Simulation summary

MnFeIn4O8 (F-43m) by DFT-PBEsol (remark: not the ground state) -> density 6.386 g/cm³, mean distance to the nearest neighbour 2.084 Å, lattice constant a 8.988 Å, mean distance from Fe to its 4 nearest neighbours 2.028 Å, mean distance from Mn to its 4 nearest neighbours 2.065 Å
ordered In0.8Ga0.2P0.4Sb0.6 (#8) by DFT-PBEsol -> density 5.395 g/cm³, mean distance to the nearest neighbour 2.561 Å, lattice constant a 14.46 Å, lattice constant b 4.378 Å, lattice constant c 10.71 Å, β of the conventional cell 119.7 °
Br3Cl3K2W (#42) by DFT-PBE -> density 3.692 g/cm³, mean distance to the nearest neighbour 2.706 Å, lattice constant a 10.04 Å, lattice constant b 10.51 Å, lattice constant c 10.36 Å, mean distance from Cl to its nearest neighbour 2.375 Å
Al4CuNi3 (#229) by DFT-PBE -> density 5.832 g/cm³, mean distance to the nearest neighbour 2.523 Å, lattice constant a 5.828 Å, mean distance from Ni to its 8 nearest neighbours 2.523 Å, mean distance from Cu to its 8 nearest neighbours 2.523 Å
AsMg3P (#67) by DFT-PBEsol -> density 2.655 g/cm³, mean distance to the nearest neighbour 2.605 Å, lattice constant a 8.465 Å, lattice constant b 8.705 Å, lattice constant c 6.070 Å, mean distance from P to its 6 nearest neighbours 2.595 Å
ordered SrSe0.25S0.75 (#221) by DFT-PBE -> density 3.799 g/cm³, mean distance to the nearest neighbour 3.062 Å, lattice constant a 6.125 Å, mean distance from S to its 6 nearest neighbours 3.062 Å, mean distance from Se to its 6 nearest neighbours 3.062 Å
In6TeSe2S3 (Cm) by PBE+D3(BJ) -> density 5.143 g/cm³, mean distance to the nearest neighbour 2.617 Å, lattice constant a 6.945 Å, lattice constant b 12.03 Å, lattice constant c 8.590 Å, β of the conventional cell 105.5 °
ordered Al0.25In0.5Ga0.25P0.75As0.25 (#8) by DFT-PBE -> density 4.250 g/cm³, mean distance to the nearest neighbour 2.452 Å, lattice constant a 13.53 Å, lattice constant b 4.078 Å, lattice constant c 7.107 Å, β of the conventional cell 99.98 °
HfTa3Se7O (Pmm2) by DFT-PBEsol -> density 7.934 g/cm³, mean distance to the nearest neighbour 2.400 Å, lattice constant a 3.423 Å, lattice constant b 8.838 Å, lattice constant c 8.925 Å, mean distance from O to its 3 nearest neighbours 2.083 Å
NaCl-type SbSc by DFT-PBE -> density 5.418 g/cm³, mean distance to the nearest neighbour 2.945 Å, mean distance from Sc to its 6 nearest neighbours 2.945 Å
polar corundum FeGaO3 by DFT-PBEsol (remark: not the ground state) -> density 5.778 g/cm³, mean distance to the nearest neighbour 1.933 Å, lattice constant a 5.046 Å, lattice constant c 13.57 Å, mean distance from Fe to its 6 nearest neighbours 2.052 Å, mean distance from Ga to its 6 nearest neighbours 2.004 Å; vs experiment: FeGaO3 (orthorhombic, Pna21): density 5.53 g/cm³ (single crystal, X-ray density, Ga(2-x)Fe(x)O3 with x near 1, X-ray diffraction)
CFe3 (#167) by DFT-PBEsol -> density 7.796 g/cm³, mean distance to the nearest neighbour 1.879 Å, lattice constant a 4.551 Å, lattice constant c 12.79 Å, mean distance from Fe to its 2 nearest neighbours 1.879 Å; vs experiment: CFe3 (cementite, Pnma): density 7.694 g/cm³
Hg4TeSe3 (P-43m) by DFT-PBEsol -> density 7.970 g/cm³, mean distance to the nearest neighbour 2.690 Å, lattice constant a 6.241 Å, mean distance from Te to its 4 nearest neighbours 2.784 Å, mean distance from Se to its 4 nearest neighbours 2.677 Å
ordered Hf2.5Zr0.5SiO8 (#119) by DFT-r2SCAN -> density 8.669 g/cm³, mean distance to the nearest neighbour 1.892 Å, lattice constant a 7.049 Å, lattice constant c 9.989 Å, mean distance from Zr to its 4 nearest neighbours 2.069 Å, mean distance from Hf to its 4 nearest neighbours 2.048 Å
Cl3CoCs (#194) by DFT-PBE -> density 3.509 g/cm³, mean distance to the nearest neighbour 2.692 Å, lattice constant a 7.401 Å, lattice constant c 5.949 Å, mean distance from Co to its 6 nearest neighbours 2.438 Å; vs experiment: a = 7.19, c = 6.03 Å (hexagonal, CsNiCl3 type)
LaNb2O8Sc (#82) by DFT-r2SCAN -> density 5.506 g/cm³, mean distance to the nearest neighbour 1.954 Å, lattice constant a 5.216 Å, lattice constant c 11.04 Å, mean distance from Nb to its 4 nearest neighbours 1.875 Å
AlGa3In2P6 (#6) by DFT-PBE -> density 3.989 g/cm³, mean distance to the nearest neighbour 2.415 Å, lattice constant a 6.930 Å, lattice constant b 3.994 Å, lattice constant c 9.802 Å, β of the conventional cell 90.11 °
A15 AlNb3 (#223) by DFT-r2SCAN -> density 7.286 g/cm³, mean distance to the nearest neighbour 2.669 Å, lattice constant a 5.184 Å, mean distance from Al to its 12 nearest neighbours 2.898 Å; vs experiment: density 7.3 g/cm³ (A15), a = 5.187 Å (A15, pressed powder fired in helium)
Al2GaO6Sc (#146) by DFT-PBEsol -> density 4.636 g/cm³, mean distance to the nearest neighbour 1.899 Å, lattice constant a 4.979 Å, lattice constant c 13.24 Å, mean distance from Sc to its 6 nearest neighbours 2.114 Å, mean distance from Ga to its 6 nearest neighbours 2.013 Å
ordered SrHf0.5Zr0.5O3 (#87) by DFT-PBE -> density 6.404 g/cm³, mean distance to the nearest neighbour 2.195 Å, lattice constant a 5.792 Å, lattice constant c 8.364 Å, mean distance from Zr to its 6 nearest neighbours 2.106 Å, mean distance from Hf to its 6 nearest neighbours 2.087 Å
ordered SrAl1.5In0.5S4 (#6) by DFT-PBE -> density 3.003 g/cm³, mean distance to the nearest neighbour 2.405 Å, lattice constant a 6.083 Å, lattice constant b 10.68 Å, lattice constant c 6.129 Å, β of the conventional cell 119.4 °
AgAu3InY (#160) by DFT (LDA) -> density 13.03 g/cm³, mean distance to the nearest neighbour 2.858 Å, lattice constant a 5.494 Å, lattice constant c 13.20 Å, mean distance from Ag to its 6 nearest neighbours 2.712 Å, mean distance from Au to its 6 nearest neighbours 2.735 Å
AsP5Ta6 (#189) by DFT-PBEsol -> density 11.62 g/cm³, mean distance to the nearest neighbour 2.514 Å, lattice constant a 5.673 Å, lattice constant c 6.746 Å, mean distance from As to its 6 nearest neighbours 2.587 Å, mean distance from P to its 6 nearest neighbours 2.524 Å
Al3BGa3In2N12Sc3 (#143) by DFT-r2SCAN -> density 4.845 g/cm³, mean distance to the nearest neighbour 1.896 Å, lattice constant a 5.623 Å, lattice constant c 10.43 Å, mean distance from Ga to its 4 nearest neighbours 1.960 Å, mean distance from In to its 4 nearest neighbours 2.169 Å
ordered Al0.75Ga0.25P0.25As0.75 (#6) by DFT-PBEsol -> density 3.797 g/cm³, mean distance to the nearest neighbour 2.413 Å, lattice constant a 5.615 Å, lattice constant b 3.980 Å, lattice constant c 15.91 Å, β of the conventional cell 90.00 °
Ge2N8SiZr3 (#5) by DFT-PBE -> density 5.186 g/cm³, mean distance to the nearest neighbour 1.873 Å, lattice constant a 9.687 Å, lattice constant b 7.487 Å, lattice constant c 6.829 Å, β of the conventional cell 133.7 °
InLa2O6Sc (#146) by DFT-PBEsol -> density 6.466 g/cm³, mean distance to the nearest neighbour 2.150 Å, lattice constant a 5.789 Å, lattice constant c 14.17 Å, mean distance from In to its 6 nearest neighbours 2.167 Å, mean distance from La to its 6 nearest neighbours 2.479 Å
O6Si2Sn (#5) by DFT-PBEsol -> density 3.531 g/cm³, mean distance to the nearest neighbour 1.662 Å, lattice constant a 9.196 Å, lattice constant b 4.871 Å, lattice constant c 5.688 Å, β of the conventional cell 90.71 °
Ag7Cd4Cu (#164) by DFT-PBE -> density 9.087 g/cm³, mean distance to the nearest neighbour 2.785 Å, lattice constant a 5.617 Å, lattice constant c 8.481 Å, mean distance from Cu to its 6 nearest neighbours 2.614 Å, mean distance from Ag to its 6 nearest neighbours 2.769 Å
AgNa3O12Sb2Ta2 (#146) by DFT-PBE -> density 6.673 g/cm³, mean distance to the nearest neighbour 2.077 Å, lattice constant a 5.537 Å, lattice constant c 27.39 Å, mean distance from Ag to its 3 nearest neighbours 2.399 Å, mean distance from Na to its 3 nearest neighbours 2.398 Å
Se5Te (#1) by PBE+D3(BJ) -> density 5.632 g/cm³, mean distance to the nearest neighbour 2.488 Å, lattice constant a 4.118 Å, lattice constant b 6.660 Å, lattice constant c 6.681 Å, mean distance from Te to its 2 nearest neighbours 2.637 Å
L10 FeNi (P4/mmm) by DFT-PBEsol -> density 8.805 g/cm³, mean distance to the nearest neighbour 2.476 Å, mean distance from Fe to its 12 nearest neighbours 2.481 Å, mean distance from Ni to its 12 nearest neighbours 2.481 Å; vs experiment: FeNi (tetrataenite, P4/mmm): density 8.28 g/cm³